Calculated properties

[r2SCAN ΔSCF on r2SCAN+rVV10 geometries] surface-fluorinated (-111)-oriented monoclinic HfO2 (fluorine areal density 18.3 nm⁻²), C atom (bonded to 3 H, and to Hf of the surface) of intact adsorbed AlMe3, areal coverage of 0.76 per square nanometer (remark: its lab check passed, but had no case like this; the surface is metastable, as it has a lower form; partly dissociated, with a bond stretched by over 18%; at best metastable, as a reacted form is lower; a bond of the surface opens): BE(C 1s) relative to E_vac of the surface prior to adsorption (single-line experimental calibration) = 290.15 eV
[transition-state theory on r2SCAN+rVV10] amorphous carbon hydrogenated to 36 at.% H (model composition C96H54), reaction C=C + NH3 → C(NH2)-CH of one molecule with one C=C bond, at a typical 1.32 Å C=C bond, attacked C bonded to 3 C, the other C bonded to 3 C at 116° and 126° to the bond (remark: not checked against measurements; the glass is a bond-switching model; no tunnelling or back reaction): decadic logarithm of the kinetic prefactor in s⁻¹ with the zero-point vibrational term at 900 °C = 11.4
[LDA] (111) SrTiO3/BaTiO3 perovskite SL, space group R3m, 1 then 3 cation planes repeated, stress-free, pseudocubic axes c ≥ b ≥ a (remark: the same calculation in r2SCAN+rVV10 missed its lab check; the cell is polar, so this may be a frozen ferroelectric's response; omits the quantum motion that keeps real SrTiO3 non-polar): proportion of the ionic dielectric response along a arising from the soft phonon = 0.28, soft-mode share of the b-axis lattice permittivity = 0.28, soft-mode dielectric strength normalised to the sum over all polar phonons (E ∥ c) = 0.28
[LDA on r2SCAN+rVV10 geometries] freestanding (-111)-oriented monoclinic Hf0.5Zr0.5O2 (P21/c) thin film with a thickness of 6 cation layers, Hf and Zr in alternate planes, with 2 H2O taken up on each face, doped with 2 La for Hf and 1 O vacancy per 44 Å² cell, dopants in the outermost cation layer at the face with the higher vacuum level before doping (remark: the same calculation in r2SCAN+rVV10 missed its lab check; includes a lasting rearrangement of the host): E_seg(La) relative to mid-slab sites (negative if the segregated site is preferred) = -1.047 eV per La
[r2SCAN+rVV10] monoclinic Hf0.5Zr0.5O2 (P21/c) alloyed with Sc and W at 6.25% and 3.12% of the metal sites, respectively, 0 GPa, Zr15Hf14Sc2WO64 quasirandom supercell, single configuration (remark: not checked against measurements): E − E_Pca2_1 = -37.2 meV per formula unit
[HSE06] a-InZnO (In:Zn = 1:1), O vacancy holding one H (charge 0; as H on metal; the missing O was bonded to 3 In; nearest metals In at 2.0 Å, In at 2.3 Å, Zn at 2.8 Å, In at 2.8 Å and Zn at 3.2 Å) (remark: not checked against measurements; a learned potential made the glass; it may ionize in a larger cell): energy measured from the midpoint of the two neighbouring charge states' energies (never thermodynamically stable if positive) = 1.56 eV
[PBEsol on rescaled r2SCAN geometries] zirconium disilicide (Cmcm, orthorhombic), B interstitial, B replaces Si and the displaced Si goes off-lattice (lowest-energy site), 3 Si neighbours, vs. α-rhombohedral B (remark: not checked against measurements): energy of solution ΔE_sol (ZPE not included) = 2.37 eV
[PBEsol (partly with r2SCAN force constants) + T-matrix and Boltzmann transport] cubic gallium(III) arsenide, Ir on the Ga site, neutral point defects, number density 1·10²⁰ cm⁻³ (remark: the same calculation in r2SCAN missed its lab check; rough, as its electronic state depends on the k-points; the force constants are rough; sensitive to a small gap between the defect's levels): lattice thermal conductivity κL at 300 K in the mass-only approximation for defect scattering = 22.4 W/m-K, κL (300 K, defect IFC perturbation only) = 14.8 W/m-K
[ωB97M-V//r2SCAN+rVV10] bulk solid LaCl3 (P63/m), etch reaction LaCl3(s) + HNMe2(g) → LaCl2(NMe2)(g) + HCl(g) (remark: only r2SCAN+rVV10 has a lab check's verdict): overall reaction energy per atom removed = 5.07 eV
[ωB97M-V//ωB97X-D3(BJ)] gaseous CoHBr(CO)3: ground-state spin multiplicity = 2
[PBEsol] argon at the [1-10] tilt Σ3 (112) symmetric coincidence-site-lattice grain boundary in BCC Mo, one impurity atom per 0.73 nm² (remark: the same calculation in r2SCAN missed its lab check): solute binding energy at the most stable site relative to a substitutional site in bulk Mo, negative if bound = -0.54 eV
[r2SCAN+rVV10//rev-vdW-DF2] SiF2I2 surface species on tetragonal MoSi2(110) with Mo and Si in the outermost layer (remark: the same calculation in rev-vdW-DF2 missed its lab check on binding energies): adsorption Gibbs free energy ΔG_ads(T, p) at T = 200 °C and p = 10 Pa, harmonic approximation = -0.78 eV, adsorption Gibbs free energy ΔG_ads(T, p) at T = 300 °C and p = 10 Pa, harmonic approximation = -0.52 eV, adsorption Gibbs free energy ΔG_ads(T, p) at T = 400 °C and p = 10 Pa, harmonic approximation = -0.26 eV
[r²SCAN] single absorbed water molecule (intact H₂O or 2 OH) in bulk amorphous In-Ga oxide, In:Ga = 1:5, charge 0, as two hydroxyls, with O bonded to Ga at 1.94 Å, In at 2.18 Å, In at 2.62 Å, and O bonded to Ga at 2.06 Å, In at 2.15 Å (remark: a learned potential made the glass): highest local vibrational mode frequency of the defect (harmonic, frozen host) = 3656 1/cm, avg. Bader charge per atom of that O = -1.29 e
[PW6B95-D3(BJ)//ωB97X-D3(BJ)] gaseous Re(NH2NH)Cl4 (remark: the singlet is spin-contaminated, so the true gap may be twice this; strong spin-orbit coupling is left out): E(singlet) − E(triplet) = 24.1 kJ mol⁻¹
[r²SCAN] near-interface arsenic vacancy in the HfO2/Ga-terminated GaAs(001) stack, at 1.8 Å into GaAs off interface 1, the cation-terminated GaAs (001) upper face bordering HfO2, with bonds to 4 Ga (remark: one site in one model; one charge is only metastable; includes a wider rearrangement of the stack; not converged with the cell's size; the same calculation in HSE06 missed its lab check): Et − Ev (-1/-2), GaAs = 1.33 eV
[PBEsol on HSE06 geometries] α-aluminum oxide, defect pair of a native O interstitial and Y on the Al site, charge +2, spin 1, about C1 symmetry, nucleus: Al with 6 O at 1.80 to 2.04 Å, 3.19 Å from the atom with the most spin (remark: the isotropic part lacks core polarization): isotropic component of the aluminum-27 hyperfine interaction = 8.34 MHz, ²⁷Al dipolar hyperfine coupling b (A∥ = a_iso + 2b) = 2.26 MHz
[PBE0-D3(BJ) on r2SCAN+rVV10 geometries] hydrogenated a-Si containing 10 atomic percent hydrogen (represented by H12Si108), reaction Si-H + H2S → Si-SH + H2 of one molecule with one Si-H bond, lowest identified by screening such bonds (remark: barely checked against measurements; a learned potential made the glass; some cells of the glass have a lower form; probably about 0.2 eV too low, to judge by coupled cluster on molecules; a higher saddle may lie on the way; the gap nearly closes, so one determinant may be unreliable): transition state energy ETS (referenced to the free gas and pristine glass) = 0.66 eV
[rev-vdW-DF2] hydroxylated α-cristobalite SiO2(101) (single silanols, 4.9 OH/nm²), band of the Hf-N stretch of N bonded to two C and Hf (mixed with the rock of CH3 bonded to N; symmetric N-C stretch of CH3 bonded to N; 2 modes per cell) at the reacting site after the step B-O-H* + Hf(NMe2)4 → B-O-Hf(NMe2)3* + HNMe2 (earlier: BCl3 binds at O-H and loses Cl as HCl, then H2O replaces the grafted group's Cl with OH, releasing HCl (twice)), 1.6 nm² per periodic cell (remark: such values missed their lab check in r2SCAN+rVV10; the product may have lower forms): intensity-weighted mean harmonic frequency = 523 1/cm
[r2SCAN+rVV10] antipolar orthorhombic (Pbca) ZrO2 doped with 6.25 cat.% Sr, charge-compensated by oxygen vacancies on 3.12% of the O sites, +2% biaxial strain relative to the polar phase's (111) plane, lowest-energy orientation for this phase, one Zr30Sr2O62 SQS cell: volume per cation site = 35.09 Å^3, average biaxial film stress σf (compressive negative) = 6.0 GPa
[ωB97X-V] reactant complex of the gas-phase protonolysis Ni(acac)2 + (CH3)3CNH2 → Ni((CH3)3CNH)(acac) + Hacac, triplet; Hacac: acetylacetone (enol), acac: acetylacetonate: separation of the hydrogen and oxygen atoms between which the reaction forms a bond = 2.74 Å, H–O Mayer BO (bond made in the reaction) = 0.00
[r2SCAN+rVV10] fivefold-coordinated site on GaF3(01-12), reaction Ga* + 3 F* + 2 THF(g) → Ga vacancy + GaF3(THF)2(g) at a top Ga atom (originally bonded to 5 F), 2.01 nm² slab cell (remark: not checked against measurements): overall reaction energy per atom removed = 2.36 eV
[optB88-vdW on rev-vdW-DF2 geometries] bare (111)-oriented aluminum surface, ordered monolayer of the phosphonic acid C12H24F3O3P (R-PO(OH)2 → RPO3H* + ½ H2, R = 12,12,12-trifluorododecyl) (remark: not checked against measurements; a thicker slab binds a little more weakly; a small difference, which magnifies errors): reaction energy per additional molecule as coverage goes from 3.63 to 4.15 nm⁻² (negative if favourable) = -3.9 eV, reaction energy per additional molecule as coverage goes from 4.15 to 4.84 nm⁻² (negative if favourable) = -3.6 eV
[r2SCAN+rVV10] OH adsorbed on amorphous Ta2O5 with 4.7 OH per nm², molecular adsorbate, areal density 0.79 nm⁻² (remark: one small patch, and a learned potential made the glass; the surface is metastable, as it has a lower form; at best metastable, as a reacted form is lower in r2SCAN+rVV10): min. d(O–Ta), adsorbate O to surface Ta = 1.91 Å, largest adsorption-induced change in O-H bond length = -0.013 Å
[DD-PBE0 on HSE06 geometries] wurtzite aluminum nitride, defect pair of a native N interstitial and B on the Al site, charge +1, spin 1, about Cs symmetry, nucleus: Al with 4 N at 1.84 to 2.02 Å, 2.02 Å from the atom with the most spin (remark: the ground state is unsure): ²⁷Al CQ = 19.0 MHz, local spin population from Voronoi analysis = 0.021 electrons
[PBEsol] antipolar orthorhombic (Pbca) ZrO2 doped with 6.25 cat.% Ga, charge-compensated by oxygen vacancies on 1.56% of the O sites, 0% biaxial strain relative to the polar phase's (111) plane, lowest-energy orientation for this phase, one Zr30Ga2O63 SQS cell (remark: not checked against measurements): energy relative to the polar orthorhombic Pca2_1 film = 3.7 meV per formula unit
[r2SCAN on r2SCAN+rVV10 geometries] bare (111)-oriented copper surface, C atom (bonded to 3 H and O; one of 4 alike) of intact adsorbed Si(OMe)4, areal coverage of 1.14 per square nanometer: ground-state partial charge on C from Bader analysis = 0.46 e, spread of initial-state C 1s binding-energy shifts over like sites (maximum minus minimum) = 0.26 eV
[r²SCAN] amorphous Ga-Zn oxide (Ga:Zn = 1:1), Ga atom (bonded to 5 O; 3.26 Å from the defect) at an O vacancy holding one H (charge -1; as H on metal; the missing O was bonded to 1 Ga and 3 Zn; nearest metals Zn at 1.7 Å, Zn at 1.9 Å, Ga at 2.2 Å, Zn at 2.6 Å and Ga at 3.2 Å) (remark: such values missed their lab check; a learned potential made the glass; metals trap two of the electrons): nuclear quadrupole coupling constant C_Q of ⁷¹Ga = -14.2 MHz, quadrupolar asymmetry = 0.57
[r2SCAN on HSE06 geometries] B4 zinc(II) oxide, Ir on the Zn site, charge 0, spin 3/2, about C3v symmetry, nucleus: O with 3 Zn at 1.96 to 1.97 Å and 1 Ir at 2.13 Å, 2.13 Å from the atom with the most spin: ¹⁷O quadrupole coupling constant = -1.64 MHz, local spin population from Voronoi analysis = 0.144 electrons
[PBEsol ΔSCF on r2SCAN+rVV10 geometries] hydroxylated monoclinic ZrO2(001), with 7.5 bridging OH per nm², surface Zr atom (bonded to 6 O, and to O of the adsorbate; 1.1 Å below the adsorbate-free surface's top heavy atom) beside the adsorbed product of the step O-Hf(C5H5)(NMe2)2* + H2O → O-Hf(C5H5)(NMe2)(OH)* + HNMe2 (earlier: HfCp(NMe2)3 binds at O-H and loses NMe2 as HNMe2), coverage 0.93 per nm² (remark: its lab check passed, but had no case like this; the product may have lower forms; less sure, as electrons probably drifted into a level that the hole pulls down; less sure for a transition metal in a compound): Zr 3d5/2 CLS relative to the substrate component = -0.20 eV
[HSE06] polar o-ZrO2 co-doped on the cation sublattice with Sr (6.25%) and Nb (12.5%), 0 GPa, Zr26Nb4Sr2O64 quasirandom supercell, single configuration (remark: not checked against measurements): unit-cell parameter a = 5.295 Å, b-axis length = 5.068 Å, c-axis length = 5.120 Å
[TASK] single oxygen vacancy near the interface between (100)-oriented orthorhombic HfO2 and the amorphous SiO2 beneath it, 4.6 Å deep in the a-SiO2 layer measured from interface 2, bonded to 2 Si (remark: one site in one model; one charge is only metastable; the same calculation in HSE06 missed its lab check): trap energy above the o-HfO2 valence band maximum, +1/0 transition = -0.26 eV
[DD-r2SCAN] rutile stannic oxide, N on the O site, net magnetization 0 μB (q = +5), 1 μB (q = +4) (remark: it has rearranged away from the named sites; the same atoms are lower as another defect; an unsure charge correction; such barriers missed their lab check, and real ones can be far lower): Marcus barrier for electron capture in charge state +5 = 0.42 eV, classical activation energy for hole capture at charge +4, from the CC diagram = 0.16 eV, Marcus barrier for hole capture in charge state +4 = 0.15 eV